Formula & Case & Theory & Remark & Formation energy (charge -1) [eV] \\
\hline
hydrogen interstitial defect in a-In-Zn-O, In/Zn = 5/1 & mean across sites, EF at CBM, reservoir ½H2 & DFT (r2SCAN) & a learned potential made the glass; not checked against measurements; some of its traps are shallow in r2SCAN, and may ionise in a larger cell & 1.17 \\